Relaxed structures from a DFT study of NH adsorbed on Al/Cu-terminated η2-CuAl(001) (axes b < c < a)

They can include metastable forms and reference structures, such as a clean host or a free molecule. Learned potentials proposed many of the starting structures, and made any amorphous part.

A slab (Al60Cu55HN), relaxed in rev-vdW-DF2 with the first 80 atoms held:
117
Lattice="11.861 0 0 -5.7262 10.3872 0 0 0 27.5" pbc="T T F"
Al 3.222 1.439 6
Cu 5.719 1.651 6.026
Al -0.295 3.516 6
Cu 2.202 3.728 6.026
Al 8.048 5.594 6
Cu -1.315 5.806 6.026
Al 4.531 7.671 6
Cu 7.028 7.883 6.026
Al 1.013 9.749 6
Cu 3.511 9.961 6.026
Al 8.217 1.863 6.053
Al 4.699 3.94 6.053
Al 1.182 6.018 6.053
Al -2.335 8.095 6.053
Al 6.008 10.173 6.053
Cu 1.074 1.818 7.314
Cu 9.417 3.895 7.314
Cu 5.9 5.973 7.314
Cu 2.382 8.05 7.314
Cu -1.135 10.128 7.314
Cu 10.333 1.429 7.399
Cu 6.815 3.507 7.399
Cu 3.298 5.584 7.399
Cu -0.219 7.662 7.399
Cu -3.737 9.739 7.399
Al 5.745 1.694 8.638
Al 2.228 3.772 8.638
Al -1.29 5.849 8.638
Al 7.054 7.926 8.638
Al 3.536 10.004 8.638
Al 2.954 0.985 8.86
Al -0.563 3.063 8.86
Al 7.78 5.14 8.86
Al 4.263 7.217 8.86
Al 0.745 9.295 8.86
Al 0.163 0.276 9.083
Al 8.507 2.353 9.083
Al 4.989 4.431 9.083
Al 1.472 6.508 9.083
Al -2.046 8.586 9.083
Cu 7.436 0.541 10.321
Cu 3.919 2.618 10.321
Cu 0.401 4.696 10.321
Cu -3.116 6.773 10.321
Cu 5.227 8.851 10.321
Cu 4.834 0.152 10.406
Cu 1.317 2.229 10.406
Cu -2.201 4.307 10.406
Cu 6.143 6.384 10.406
Cu 2.625 8.462 10.406
Al 9.552 0.107 11.668
Cu 0.189 0.319 11.694
Al 2.686 0.531 11.72
Al 6.035 2.185 11.668
Cu 8.532 2.397 11.694
Al -0.832 2.608 11.72
Al 2.517 4.262 11.668
Cu 5.015 4.474 11.694
Al 7.512 4.686 11.72
Al -1 6.34 11.668
Cu 1.497 6.551 11.694
Al 3.995 6.763 11.72
Al -4.518 8.417 11.668
Cu -2.02 8.629 11.694
Al 0.477 8.841 11.72
Cu 7.404 0.486 12.982
Cu 3.886 2.564 12.982
Cu 0.369 4.641 12.982
Cu -3.148 6.718 12.982
Cu 5.195 8.796 12.982
Cu 4.802 0.097 13.067
Cu 1.284 2.175 13.067
Cu -2.233 4.252 13.067
Cu 6.111 6.33 13.067
Cu 2.593 8.407 13.067
Al 0.214 0.362 14.305
Al 8.557 2.44 14.305
Al 5.04 4.517 14.305
Al 1.523 6.595 14.305
Al -1.995 8.672 14.305
Al 5.774 1.77 14.525
Al 2.27 3.839 14.528
Al -1.251 5.918 14.528
Al 7.106 7.989 14.525
Al 3.571 10.062 14.534
Al 2.984 1.033 14.752
Al -0.528 3.123 14.764
Al 7.807 5.189 14.753
Al 4.281 7.283 14.775
Al 0.794 9.342 14.775
Cu 10.262 1.309 16.078
Cu 6.731 3.372 16.073
Cu 3.218 5.448 16.061
Cu -0.3 7.525 16.062
Cu -3.813 9.6 16.073
Cu 7.685 0.98 16.157
Cu 4.175 3.052 16.179
Cu 0.64 5.099 16.176
Cu -2.86 7.207 16.179
Cu 5.492 9.28 16.157
Al 0.594 0.983 17.141
Al 8.918 3.072 17.141
Al 5.393 5.128 17.16
Al 1.792 7.05 17.215
Al -1.63 9.275 17.16
Cu 3.063 1.13 17.265
Al 5.535 1.328 17.337
Cu -0.475 3.212 17.284
Al 2.008 3.384 17.321
Cu 7.854 5.305 17.265
Al -1.524 5.469 17.321
Cu 4.381 7.354 17.283
Al 6.834 7.566 17.337
Cu 0.808 9.464 17.282
Al 3.41 9.79 17.316
N 2.585 8.389 18.269
H 2.573 8.368 19.294

A slab (Al60Cu55HN), relaxed in rev-vdW-DF2 with the first 80 atoms held:
117
Lattice="11.861 0 0 -5.7262 10.3872 0 0 0 27.5" pbc="T T F"
Al 3.222 1.439 6
Cu 5.719 1.651 6.026
Al -0.295 3.516 6
Cu 2.202 3.728 6.026
Al 8.048 5.594 6
Cu -1.315 5.806 6.026
Al 4.531 7.671 6
Cu 7.028 7.883 6.026
Al 1.013 9.749 6
Cu 3.511 9.961 6.026
Al 8.217 1.863 6.053
Al 4.699 3.94 6.053
Al 1.182 6.018 6.053
Al -2.335 8.095 6.053
Al 6.008 10.173 6.053
Cu 1.074 1.818 7.314
Cu 9.417 3.895 7.314
Cu 5.9 5.973 7.314
Cu 2.382 8.05 7.314
Cu -1.135 10.128 7.314
Cu 10.333 1.429 7.399
Cu 6.815 3.507 7.399
Cu 3.298 5.584 7.399
Cu -0.219 7.662 7.399
Cu -3.737 9.739 7.399
Al 5.745 1.694 8.638
Al 2.228 3.772 8.638
Al -1.29 5.849 8.638
Al 7.054 7.926 8.638
Al 3.536 10.004 8.638
Al 2.954 0.985 8.86
Al -0.563 3.063 8.86
Al 7.78 5.14 8.86
Al 4.263 7.217 8.86
Al 0.745 9.295 8.86
Al 0.163 0.276 9.083
Al 8.507 2.353 9.083
Al 4.989 4.431 9.083
Al 1.472 6.508 9.083
Al -2.046 8.586 9.083
Cu 7.436 0.541 10.321
Cu 3.919 2.618 10.321
Cu 0.401 4.696 10.321
Cu -3.116 6.773 10.321
Cu 5.227 8.851 10.321
Cu 4.834 0.152 10.406
Cu 1.317 2.229 10.406
Cu -2.201 4.307 10.406
Cu 6.143 6.384 10.406
Cu 2.625 8.462 10.406
Al 9.552 0.107 11.668
Cu 0.189 0.319 11.694
Al 2.686 0.531 11.72
Al 6.035 2.185 11.668
Cu 8.532 2.397 11.694
Al -0.832 2.608 11.72
Al 2.517 4.262 11.668
Cu 5.015 4.474 11.694
Al 7.512 4.686 11.72
Al -1 6.34 11.668
Cu 1.497 6.551 11.694
Al 3.995 6.763 11.72
Al -4.518 8.417 11.668
Cu -2.02 8.629 11.694
Al 0.477 8.841 11.72
Cu 7.404 0.486 12.982
Cu 3.886 2.564 12.982
Cu 0.369 4.641 12.982
Cu -3.148 6.718 12.982
Cu 5.195 8.796 12.982
Cu 4.802 0.097 13.067
Cu 1.284 2.175 13.067
Cu -2.233 4.252 13.067
Cu 6.111 6.33 13.067
Cu 2.593 8.407 13.067
Al 0.214 0.362 14.305
Al 8.557 2.44 14.305
Al 5.04 4.517 14.305
Al 1.523 6.595 14.305
Al -1.995 8.672 14.305
Al 5.766 1.802 14.502
Al 2.266 3.848 14.537
Al -1.257 5.915 14.532
Al 7.094 7.995 14.53
Al 3.567 9.984 14.598
Al -0.522 3.136 14.72
Al 0.731 9.321 14.713
Al 2.981 1.032 14.758
Al 7.805 5.174 14.779
Al 4.331 7.25 14.777
Cu 7.645 0.9 15.946
Cu 10.272 1.327 15.894
Cu 6.786 3.308 16.129
Cu 3.211 5.471 16.095
Cu -0.307 7.507 16.071
Cu -3.818 9.586 16.075
Cu 4.17 3.062 16.176
Cu 0.654 5.143 16.187
Cu -2.872 7.162 16.195
Cu 5.456 9.325 16.234
Al 0.552 0.975 17.112
Al 5.41 5.14 17.111
Al 1.915 7.299 17.128
Al -1.622 9.28 17.123
Cu -0.49 3.182 17.206
Cu 0.841 9.458 17.2
Cu 3.04 1.132 17.254
Al 5.534 1.306 17.264
Al 1.982 3.379 17.297
Cu 7.873 5.176 17.313
Al -1.578 5.334 17.263
Cu 4.329 7.464 17.304
Al 6.814 7.513 17.295
Al 8.885 2.624 17.591
Al 3.368 9.998 17.636
N 8.964 1.132 18.714
H 8.545 1.082 19.648

A slab (Al60Cu55HN), relaxed in rev-vdW-DF2 with the first 80 atoms held:
117
Lattice="11.861 0 0 -5.7262 10.3872 0 0 0 27.5" pbc="T T F"
Al 3.222 1.439 6
Cu 5.719 1.651 6.026
Al -0.295 3.516 6
Cu 2.202 3.728 6.026
Al 8.048 5.594 6
Cu -1.315 5.806 6.026
Al 4.531 7.671 6
Cu 7.028 7.883 6.026
Al 1.013 9.749 6
Cu 3.511 9.961 6.026
Al 8.217 1.863 6.053
Al 4.699 3.94 6.053
Al 1.182 6.018 6.053
Al -2.335 8.095 6.053
Al 6.008 10.173 6.053
Cu 1.074 1.818 7.314
Cu 9.417 3.895 7.314
Cu 5.9 5.973 7.314
Cu 2.382 8.05 7.314
Cu -1.135 10.128 7.314
Cu 10.333 1.429 7.399
Cu 6.815 3.507 7.399
Cu 3.298 5.584 7.399
Cu -0.219 7.662 7.399
Cu -3.737 9.739 7.399
Al 5.745 1.694 8.638
Al 2.228 3.772 8.638
Al -1.29 5.849 8.638
Al 7.054 7.926 8.638
Al 3.536 10.004 8.638
Al 2.954 0.985 8.86
Al -0.563 3.063 8.86
Al 7.78 5.14 8.86
Al 4.263 7.217 8.86
Al 0.745 9.295 8.86
Al 0.163 0.276 9.083
Al 8.507 2.353 9.083
Al 4.989 4.431 9.083
Al 1.472 6.508 9.083
Al -2.046 8.586 9.083
Cu 7.436 0.541 10.321
Cu 3.919 2.618 10.321
Cu 0.401 4.696 10.321
Cu -3.116 6.773 10.321
Cu 5.227 8.851 10.321
Cu 4.834 0.152 10.406
Cu 1.317 2.229 10.406
Cu -2.201 4.307 10.406
Cu 6.143 6.384 10.406
Cu 2.625 8.462 10.406
Al 9.552 0.107 11.668
Cu 0.189 0.319 11.694
Al 2.686 0.531 11.72
Al 6.035 2.185 11.668
Cu 8.532 2.397 11.694
Al -0.832 2.608 11.72
Al 2.517 4.262 11.668
Cu 5.015 4.474 11.694
Al 7.512 4.686 11.72
Al -1 6.34 11.668
Cu 1.497 6.551 11.694
Al 3.995 6.763 11.72
Al -4.518 8.417 11.668
Cu -2.02 8.629 11.694
Al 0.477 8.841 11.72
Cu 7.404 0.486 12.982
Cu 3.886 2.564 12.982
Cu 0.369 4.641 12.982
Cu -3.148 6.718 12.982
Cu 5.195 8.796 12.982
Cu 4.802 0.097 13.067
Cu 1.284 2.175 13.067
Cu -2.233 4.252 13.067
Cu 6.111 6.33 13.067
Cu 2.593 8.407 13.067
Al 0.214 0.362 14.305
Al 8.557 2.44 14.305
Al 5.04 4.517 14.305
Al 1.523 6.595 14.305
Al -1.995 8.672 14.305
Al 5.783 1.77 14.537
Al 2.26 3.838 14.532
Al -1.25 5.918 14.53
Al 3.557 10.111 14.502
Al 7.085 7.906 14.598
Al 2.995 1.06 14.72
Al 4.248 7.244 14.713
Al -0.538 3.095 14.779
Al 7.848 5.173 14.777
Al 0.772 9.342 14.758
Cu 5.437 9.21 15.946
Cu -3.798 9.638 15.894
Cu 10.303 1.23 16.13
Cu 6.729 3.394 16.095
Cu 3.211 5.43 16.072
Cu -0.3 7.508 16.075
Cu 7.687 0.985 16.175
Cu 4.172 3.067 16.188
Cu 0.646 5.084 16.195
Cu -2.887 7.248 16.233
Al 8.928 3.064 17.11
Al 5.433 5.223 17.127
Al 1.895 7.204 17.123
Al -1.656 9.286 17.111
Cu 3.028 1.105 17.206
Cu 4.359 7.381 17.201
Al 5.499 1.302 17.297
Cu -0.47 3.099 17.313
Al 1.94 3.257 17.264
Al -1.53 5.436 17.295
Cu 7.847 5.388 17.304
Cu 0.832 9.443 17.254
Al 3.325 9.616 17.265
Al 0.541 0.548 17.59
Al 6.885 7.924 17.636
N -5.103 9.446 18.714
H 6.35 9.4 19.654
